First-principles data

reaction Ti(CH3)2Cp2* → Ti(CH3)2(Cp)* + (Cp)* on Si-terminated C49-TiSi2(021) (axes a < c < b) / r2SCAN+rVV10//rev-vdW-DF2 (remark: this method puts whole depositions too far uphill) / reaction energy (each species adsorbed separately): -0.02 eV
elementary step Ru(acac)2(CO)2(ads) → Ru(acac)(CO)2(ads) + acac(ads) on Zn-precovered Ru(0001) (15.7 Zn/nm²), 1.59 nm² cell, acac: acetylacetonate / rev-vdW-DF2 (remark: DFT didn't follow the whole path) / Ru-O distance in the transition state (breaking bond): 2.12 Å / magnitude of the transition state's imaginary frequency (rigid slab): 49 cm-1 / net Bader charge on the adsorbate in the transition state: -0.33 e / zero-point correction to the forward barrier: -0.07 eV
low quartz (silica), K at an interstitial site (K_i), charge 0, spin 1/2, about C1 symmetry, nucleus: Si with 4 O at 1.68 to 1.75 Å, with the most spin / PBEsol on HSE06 geometries (remark: this charge is never the stable one; the isotropic part lacks core polarization) / isotropic ²⁹Si hyperfine coupling a: -1083 MHz / axial ²⁹Si hyperfine coupling b (A∥ = a + 2b): -37.8 MHz
a-In–Ga–Zn–O with cation ratio In:Ga:Zn = 2:1:3, O atom (of a hydroxyl; neighbours Zn at 1.99 Å (which has 4 O), Zn at 2.02 Å (4 O), Zn at 2.02 Å (3 O); H at 1.001 Å; 1.0 Å from the defect) at interstitial H (charge -1; as a hydroxyl; nearest metals Zn at 2.1 Å, Zn at 2.3 Å, Zn at 2.4 Å, In at 2.5 Å and In at 2.7 Å) / LAK ΔSCF on r2SCAN geometries (remark: a learned potential made the glass; the structure isn't a minimum in HSE06; metals trap two of the electrons, and in HSE06 such forms are almost never as stable as charge +1; includes a lasting rearrangement of the glass; without the cell's charged background, about 0.2 eV higher per unit of positive charge) / core-level O 1s binding-energy shift (relative to its element's mean in the defect-free film): 1.15 eV